First-principles data

trigonal Hg2SSe (space group #156) (ε_biax = -2.4% in the (0001) plane) was studied in B3PW91, where its calculated min. direct gap equals 0.416 eV.